{"compound": "amorphous InGaZnO4", "system": "O atom (bonded to 1 In, 1 Ga and 1 Zn; 2.92 Å from the defect) at interstitial H (charge -1; as a hydroxyl; nearest metals Zn at 2.3 Å, Ga at 2.3 Å, Ga at 2.5 Å, Ga at 2.6 Å and Zn at 2.9 Å)", "method": "r²SCAN", "remark": "not checked against measurements; a learned potential made the glass; it may ionize in a larger cell; metals trap two of the electrons, and in HSE06 such forms are almost never as stable as charge +1; without the cell's charged background, about 0.2 eV higher per unit of positive charge; with the core hole its sign may differ", "O 1s binding energy shift in the initial-state approximation, relative to the O mean in the pristine film [eV]": -0.52, "initial-state contribution to the O 1s binding energy shift, referenced to the same atom with no defect present [eV]": -0.01}